Computed values

Task: estimate the r2SCAN result for the CoNi2Cu2Al5 (110) surface (P4mm) (8.2 Å thick layer).
Answer: electronic density of states near the Fermi level (within about 0.2 eV) 0.354 states/eV per atom and largest local magnetic moment (spin contribution) 1.206 μB

Q: What does r2SCAN give for Ga at the Si position in Cu2HgSiSe4 (Pmn2_1) (1 out of 4)?
A: The cell length a is 8.023 Å, the lattice parameter b is 6.850 Å, the lattice parameter c is 6.615 Å, the average distance from the impurity site to the 4 nearest atoms is 2.409 Å and the lattice volume change on a per-atom basis is 0.730 %.

Task: estimate the HSE06 result for the Co2Hf3Si4 (110) surface (C2/m) (3.6 Å thick layer).
Answer: theoretical band gap 0.00 eV

Q: What does LDA give for K substituting for Sr in Ba2SrTaO6 (P21/c) (1 in 4)?
A: The electronic density of states near the Fermi level (within about 0.4 eV) is 1.018 states/eV per atom.

Task: estimate the r2SCAN result for Zr5Al3 (I4/mcm).
Answer: cell volume per atom 20.6 A^3/atom

Q: What does HSE06 give for Sb at the Se position (site 1 of 4) in Zn3SSe2 (Cm) (1 out of 12)?
A: The theoretical widest DOS gap near the Fermi level EF is 1.723 eV and the theoretical E_gap (HOMO-LUMO) is 0.000 eV.

Q: What does HSE06 give for a neutral vacant Ga site (site 2 of 2) in Ga3Al4N7 (C2/m) (42-atom supercell)?
A: The theoretical widest DOS gap near the Fermi level EF is 3.211 eV, the theoretical E_gap (HOMO-LUMO) is 0.000 eV, the net magnetic moment of the simulation cell (spin only) is 3 μB and the largest local magnetic moment (spin contribution) is 0.303 μB.

Task: estimate the HISS result for Cl at the Se position in a sheet of Mg2SeI2 (1 out of 9).
Answer: conduction band minimum below the vacuum level 3.01 eV

Task: estimate the r2SCAN result for the iron(II) niobate (001) surface (C2/m) (11.9 Å thick layer).
Answer: surface energy γ 1.06 J m-2

Q: What does PET-OMat-S (machine-learned potential) give for La3Bi2Se (P-3m1) (remark: without LO-TO splitting)?
A: The ω_max(Γ) is 145 1/cm.

Task: estimate the MS1 result for the Hf4AlP (100) surface (I422) (6.5 Å thick layer).
Answer: theoretical band gap 0.00 eV

Q: What does HSE06 give for the La2IrAg (11-20) surface (R-3m) (12.6 Å thick layer)?
A: The work function φ is 3.04 eV.

Q: What does PBE0 give for rhombohedral perovskite lanthanum gallate?
A: The theoretical widest DOS gap near the Fermi level EF is 6.241 eV and the theoretical E_gap (HOMO-LUMO) is 6.241 eV.
Measurements on LaGaO3 (orthorhombic perovskite, Pnma) find a band gap of 4.4 eV.

Q: What does PBEsol give for LaV6Sn6 (P6/mmm)?
A: The electronic density of states near the Fermi level (within about 0.4 eV) is 0.685 states/eV per atom, the Hill-averaged shear modulus GH is 86.92 GPa, the E_VRH is 213.1 GPa, the C11 is 240.5 GPa, the C12 is 75.89 GPa and the C13 is 63.95 GPa.

Task: estimate the PBEsol result for a neutral vacant Pd site in TiPdNi4 (F-43m) (24-atom cell, μi = μi(pure element)).
Answer: E_f 2.62 eV

Q: What does HSE12 give for the Li2HgSiSe4 (100) surface (I-42m) (14.3 Å thick layer)?
A: The theoretical band gap is 1.97 eV.

Task: estimate the PBEsol result for neutral antisite Mg on the Sc sublattice (site 1 of 2) in MgSc2MoO6 (R3) (40-atom cell, μi = μi(pure element)).
Answer: E_f 1.96 eV

Task: estimate the PBEsol result for a neutral vacant C site (site 1 of 3) in Zr8C4O3 (C2/m) (30-atom cell, μi = μi(pure element)).
Answer: E_f 3.15 eV

Q: What does LDA give for the sodium zinc arsenate (100) surface (I-4) (10.2 Å thick layer) (remark: doubtful: it includes the strain energy of another functional's geometry)?
A: The surface energy γ is 0.78 J m-2.

Task: estimate the r2SCAN result for S at the Se position (site 4 of 6) in BiSb3Se6 (P2_1/m) (1 out of 24).
Answer: cell length a 11.90 Å, lattice parameter b 4.054 Å, lattice parameter c 12.64 Å, mean distance between the dopant and the closest atom 2.449 Å and lattice volume change on a per-atom basis -0.607 %

Q: What does r2SCAN give for P at the O position (site 1 of 4) in YIrO4 (P2_1/c) (1 out of 32)?
A: The average distance from the impurity site to the 3 nearest atoms is 1.822 Å and the lattice volume change on a per-atom basis is 2.479 %.

Q: What does r2SCAN give for the (11-20) surface of TaNb2WC4 (R3m) (7.8 Å film)?
A: The work function φ is 4.00 eV.

Task: estimate the SevenNet-l3i5 (machine-learned potential) result for Zr4Si5Ge3 (Cm).
Answer: cell volume per atom 17.5 A^3/atom

Task: estimate the r2SCAN+rVV10 result for MoCoRhCu (I-4m2).
Answer: electronic density of states near the Fermi level (within about 0.4 eV) 0.653 states/eV per atom and formation energy referenced to the I4/mmm phases of MoRh2Cu and MoCo2Cu 21.16 meV/atom

Q: What does MS-PBEl give for Pd substituting for Si in Heusler MnCo2Si (Fm-3m) (1 in 8) (remark: doubtful: it includes the strain energy of another functional's geometry)?
A: The ΔE_sub is 2.84 eV.

Q: What does HSEsol give for the WFe2Ni (100) surface (I-4m2) (5.4 Å thick layer)?
A: The theoretical band gap is 0.00 eV.

Q: What does r2SCAN give for a neutral O interstitial in Y2Ir3Zn (R-3m) (24-atom cell)?
A: The electronic density of states near the Fermi level (within about 0.4 eV) is 0.605 states/eV per atom.

Q: What does r2SCAN give for the YPtAg (010) surface (Cmcm) (4.8 Å thick layer)?
A: The theoretical band gap is 0.00 eV.

Task: estimate the PBEsol+SOC result for neutral antisite As on the Co sublattice in YHfCoAs2 (P6_3mc) (30-atom supercell) (remark: doubtful: the moment doesn't fit the electron count, so bands are partly filled on this k-mesh).
Answer: net magnetic moment of the simulation cell (spin only) 0.915 μB, largest local magnetic moment (spin contribution) 0.302 μB and maximum absolute m_orb over all atomic sites 0.026 μB

Q: What does PBEsol+SOC give for U4Te3O4 (I4/mmm)?
A: The largest local magnetic moment (spin contribution) is 2.072 μB and the maximum absolute m_orb over all atomic sites is 1.744 μB.

Task: estimate the HSE06 result for Cd7ZnS8 (Amm2).
Answer: theoretical widest DOS gap near the Fermi level EF 2.192 eV and theoretical E_gap (HOMO-LUMO) 2.192 eV

Task: estimate the PBEsol result for Se substituting for O in Y3InO (P63/mmc) (1 in 6).
Answer: electronic density of states near the Fermi level (within about 0.4 eV) 0.833 states/eV per atom